Computed values

Within DFT-r2SCAN, monoclinic PtGe2O6 in P2_1/c is found to have a mean atomic volume of 10 Å³ per atom.
Within DFT-HSE06, monoclinic BiHgO2Cl in P2_1/m is found to have a calculated direct band gap of 3.27 eV.